interstitial Rh in amorphous TeO2, charge state +1, EF at midgap, averaged over the lowest-energy site of each cell / PBEsol on r2SCAN geometries (remark: not checked against measurements; a learned potential made the glass) / solution energy relative to bulk Rh: 0.98 eV / solution energy relative to an isolated Rh atom: -5.69 eV
elemental tantalum (Ta) (Im-3m), Br_{i}, energetically favored site, bromine surrounded by 6 Ta, supplied by HBr decomposition giving off H2 / r2SCAN+rVV10 on rescaled r2SCAN geometries (remark: not checked against measurements) / E_sol (no ZPE): 4.12 eV / ZPE-corrected solution energy (ZPE from r2SCAN): 4.14 eV
MoP (P-6m2), Mn on P's site, rich limits set by the pure elements or spontaneous vacancies, ignoring other compounds / optB86b-vdW on r2SCAN geometries (remark: not checked against measurements) / Mn impurity formation energy in the Mo-rich limit, referenced to bulk Mn: 1.86 eV / Mn impurity formation energy in the P-rich limit, referenced to bulk Mn: 3.23 eV
HfC (Fm-3m), Zn on Hf's site / r²SCAN (remark: not checked against measurements) / heat of solution of zinc (references: bulk Zn and bulk Hf): 6.66 eV
rhodium aluminide (RhAl) (Pm-3m), Bi_{Rh}, Δμi ≤ 0 and vacancy E_f ≥ 0 as the only bounds on the rich limits, no limits from other compounds / optB86b-vdW on r2SCAN geometries (remark: not checked against measurements; may not be converged with the cell's size) / Bi impurity formation energy in the Rh-rich limit, referenced to bulk Bi: 6.15 eV / Bi impurity formation energy in the Al-rich limit, referenced to bulk Bi: 4.42 eV
an extra Mn atom in porous organosilicate glass (SiCOH) with two methyl groups to three Si, charge +2, Fermi level at mid-gap, mean over cells' lowest sites / r2SCAN+rVV10 on r2SCAN geometries (remark: not checked against measurements; the glass is a bond-switching model) / solution energy relative to bulk Mn: 2.75 eV / solution energy relative to an isolated Mn atom: -0.71 eV
niobium(III) nitride (NbN) (P-6m2), Na_{i} / optB86b-vdW on r2SCAN geometries (remark: not checked against measurements; a structure wasn't relaxed in its final electronic state) / solution energy of Na relative to bulk Na: 9.80 eV
platinum dialuminide (PtAl2) (Fm-3m), Ga_{Pt}, Δμi ≤ 0 and vacancy E_f ≥ 0 as the only bounds on the rich limits, no limits from other compounds / RPBE on r2SCAN geometries (remark: not checked against measurements) / Ga impurity formation energy in the Pt-rich limit, referenced to bulk Ga: 2.23 eV / Ga impurity formation energy in the Al-rich limit, referenced to bulk Ga: -0.40 eV
nickel monoaluminide (NiAl) (Pm-3m), Os_{Al} / RPBE on r2SCAN geometries (remark: not checked against measurements) / heat of solution of osmium (references: bulk Os and bulk Al): 2.45 eV
interstitial Sn atom in Si-rich hydrogenated amorphous silicon nitride (a-SiN:H) containing 13 at.% H, charge state +1, EF at midgap, averaged over the lowest-energy site of each cell / HSE06 on r2SCAN geometries (remark: not checked against measurements; the glass is a bond-switching model) / solution energy relative to an isolated Sn atom: -0.43 eV
As2Se3 with an amorphous structure, one NH3 molecule, guest in the most stable position of one cell, its centre 1.93 Å from the nearest atom of the empty glass, nearest guest–host pair N–As at 2.05 Å / rev-vdW-DF2 on r2SCAN+rVV10 geometries (remark: not checked against measurements; a learned potential made the glass; bonds of the glass change) / incorporation energy E_inc (free-gas reference, negative means bound): -0.60 eV
titanium monosilicide (TiSi) (Pnma), Fe_{Si}, Δμi ≤ 0 and vacancy E_f ≥ 0 as the only bounds on the rich limits, no limits from other compounds / PBEsol on r2SCAN geometries (remark: not checked against measurements) / Fe impurity formation energy in the Ti-rich limit, referenced to bulk Fe: -0.04 eV / Fe impurity formation energy in the Si-rich limit, referenced to bulk Fe: 1.67 eV
WC (P-6m2), Au on C's site, rich limits set by the pure elements or spontaneous vacancies, ignoring other compounds / RPBE on r2SCAN geometries (remark: not checked against measurements) / Au impurity formation energy in the W-rich limit, referenced to bulk Au: 9.20 eV / Au impurity formation energy in the C-rich limit, referenced to bulk Au: 9.61 eV
molybdenum hemicarbide (Mo2C) (Pbcn), Zr_{Mo}, Δμi ≤ 0 and vacancy E_f ≥ 0 as the only bounds on the rich limits, no limits from other compounds / PBEsol on r2SCAN geometries (remark: not checked against measurements) / Zr impurity formation energy in the Mo-rich limit, referenced to bulk Zr: -0.78 eV / Zr impurity formation energy in the C-rich limit, referenced to bulk Zr: -1.09 eV
extra Sr atom in amorphous sp²-bonded BN, in the 0 charge state, mean over the most stable site of each cell / r²SCAN (remark: not checked against measurements; the glass is a bond-switching model; charge or spin leaves the guest in some cells; the glass settled further in some cells) / solution energy relative to bulk Sr: -2.26 eV / solution energy relative to an isolated Sr atom: -4.09 eV
interstitial Zn in amorphous Ta50N32O18, atom relaxed after insertion at the largest voids, unweighted mean over sites / PBEsol on r2SCAN geometries (remark: not checked against measurements; a learned potential made the glass; the glass settled further at some sites) / solution energy relative to bulk Zn: 0.92 eV